When a C atom (in a molecule with no bond to the surface; bonded to 2 H, O and C) of intact adsorbed SiMe3(OEt) on OH-terminated amorphous SiO2 (4.1 OH nm⁻²) (adsorption density 0.69 nm⁻²) is calculated with r²SCAN ΔSCF on r²SCAN+rVV10 geometries (remark: not checked against measurements; one small patch, and a learned potential made the glass; the surface is metastable, as it has a lower form), the core-level C 1s binding-energy shift (relative to C bonded to 2 H, O and C in gaseous SiMe3(OEt)) is -0.05 eV, the initial-state part of the C 1s shift (relative to C bonded to 2 H, O and C in gaseous SiMe3(OEt)) is 0.58 eV and the final-state (screening) part of the C 1s shift (relative to C bonded to 2 H, O and C in gaseous SiMe3(OEt)) is -0.63 eV.
When an O atom (bonded to 2 Ga and 1 Zn; 2.57 Å from the defect) at an O vacancy holding one H (charge +1; as H on metal; the missing O was bonded to 1 Ga and 2 Zn; nearest metals Ga at 1.7 Å, Zn at 2.0 Å, Ga at 3.0 Å, Zn at 3.1 Å and Ga at 3.7 Å) in InGaZnO4 (amorphous, low density, 5.53 g/cm³) is calculated with LAK on r²SCAN geometries (remark: such values missed their lab check; a learned potential made the glass; the sign means little, as η is near 1), the oxygen-17 quadrupolar coupling C_Q is -4.03 MHz.
When NO adsorbed on Si(111)-(1×1)-H with monolayer H termination of the top Si atoms (intact molecule, surface coverage 0.87 nm^-2) is calculated with r²SCAN+rVV10 (remark: at best metastable, as a reacted form is lower in r2SCAN+rVV10), the surface deformation energy is 0.00 eV, the adsorbate preparation energy is 0.00 eV, the interaction energy of the strained adsorbate and surface in the distortion/interaction analysis is -0.09 eV, the nonlocal vdW term of the adsorption energy is -0.07 eV, the adsorption ΔZPE is 0.01 eV and the highest harmonic ν̃ of the adsorbate is 1938 cm^-1.
When an isolated 0.64 nm thick (100) slab of titanium mononitride (Fm-3m) (3-atomic-layer slab, ordered N adsorption on the top side at a coverage of 5.6 × 10¹⁴ atoms/cm²) is calculated with r2SCAN (remark: the adsorbed layer is unstable against desorbing as molecules), the DOS at EF per conductor atom is 0.382 states/(eV atom).
We ran r2SCAN on the Σ31 (651)[-111] symmetric tilt grain boundary in fcc Al and found that its minimum Al–Al separation is 2.57 Å.
We ran ωB97M(2)//PBE0-D3(BJ) on the gas-phase reaction GeH2I2 → GeH2I + I and found that its bond strength as the dissociation enthalpy at T = 298 K is 266.6 kJ/mol.
We ran r²SCAN+rVV10 on the reaction [C6H6N]* + Hf(OtBu)4 → OtBu* + [C6H6N]Hf(OtBu)3 (Hf(OtBu)4 = tetrakis(tert-butoxo)hafnium) at a full inhibitor layer of aniline (bound by aniline + OH* → C6H6N* + H2O; 4.2 per nm²), less one molecule per cell, on amorphous HfO2 surface with an OH density of 6.7 nm⁻² (1.19 nm² surface unit cell) (remark: not checked against measurements; an unconfirmed saddle; one patch of a glass that a learned potential made) and found that its transition-state level, with the zero of energy at the separated reactants is 0.67 eV.
When a C atom (in C6H23HfN6Ti; bonded to 3 H and N; one of 6 alike) of the adsorbed product of the step Hf-N-H* + Ti(NMe2)4 → Hf-N-Ti(NMe2)3* + HNMe2 (earlier: HfCl4 binds at N-H and loses Cl as HCl, then NH3 replaces the grafted group's Cl with NH2, releasing HCl (three times)) on β-Si3N4(0001) slab terminated by 6.0 NH2 and 6.0 NH per square nanometer of surface (adsorption density 0.67 nm⁻²) is calculated with r²SCAN on r²SCAN+rVV10 geometries (remark: the product may have lower forms), the net Bader charge of the carbon atom in the ground state is 0.35 e, the Bader charge of C with the core hole (hole charge included) is -0.74 e, the screening electrons gained by the adsorbate with the core hole (Bader count, which overstates charge transfer) is 0.10 and the initial-state C 1s CLS range over like atoms (max − min) is 0.44 eV.
When the gas-phase dissociation Fe(acac)2 → Fe(acac) + acac (acac: acetylacetonato) is calculated with B2GP-PLYP-D3(BJ)//ωB97X-D3(BJ) (remark: not checked against measurements; a ground state's spin is unsure), the ΔE_diss(0 K) is 4.95 eV.
When the reaction Mo(N(CH3)2)* → Mo* + N(CH3)2* on Si-terminated Mo3Si(110) is calculated with optB88-vdW//rev-vdW-DF2 (remark: the same calculation in rev-vdW-DF2 missed its lab check), the barrier height from the adsorbed reactant to the transition state is 0.75 eV.
We ran RPBE ΔSCF on r²SCAN+rVV10 geometries on a surface Ru atom (bonded to 9 Ru, and to Si of the adsorbate; 1.2 Å below the adsorbate-free surface's top heavy atom) beside intact adsorbed SiCl2 on Ru(0001) slab with an ordered (2×2) overlayer of O adatoms in threefold hcp positions (¼ monolayer) (adsorption density 0.99 nm⁻²) (remark: its lab check passed, but had no case like this; a bond of the surface opens) and found that its binding energy Eb of the ruthenium 3d5/2 level with respect to the Fermi energy after calibration to one experimental line is 279.73 eV and its Ru 3d5/2 CLS relative to the substrate component is -0.27 eV.
We ran PBEsol on r²SCAN geometries on a Co_Al center in ruthenium monoaluminide (Pm-3m) (rich limits from the elemental reference phases or the onset of spontaneous vacancy formation, neglecting secondary compound phases) (remark: not checked against measurements) and found that its Co impurity formation energy in the Ru-rich limit, referenced to bulk Co is 0.77 eV and its Co impurity formation energy in the Al-rich limit, referenced to bulk Co is 2.02 eV.
When tetrakis(dimethylamido)hafnium adsorbed on AlN(0001), with NH2 on three in four of the top Al atoms and NH3 on the rest (1.00 nm² cell, gas at 10 Pa) is calculated with transition-state theory on ωB97M-V//r²SCAN+rVV10 (remark: not checked against measurements; the polar slab has an unscreened field), the log10 of the equilibrium fractional coverage of the molecular (non-dissociated) precursor state at 250 °C, ignoring its reactions is -8.3.